Simulation summary

compound, case, functional, remark, isotropic ²³Na HFCC [MHz], anisotropic HFCC b for Na-23 (A_parallel = a + 2b) [MHz]
ZB GaAs, "Na-on-Ga substitution (NaGa), charge -1, spin 1/2, about C3v symmetry, nucleus: Na with 4 As at 2.65 to 2.68 Å, part of the defect, 2.68 Å from the atom with the most spin", PBEsol on HSE06 geometries, the isotropic part lacks core polarization, 8.35, 6.66